Computed values

Sn2Zn2Ni3 in C2/m; PBEsol; V/N 15.9 Å^3/atom
zinc-blende Si0.5Ge0.5; rSCAN; V/N 21.4 Å^3/atom
Y2Ni2Ge in Immm; PET-OMat-S (machine-learned potential); V/N 18.4 Å^3/atom
InYB2N4 in Cm; PET-OMAD-S+D3(BJ) (machine-learned potential); V/N 11.8 Å^3/atom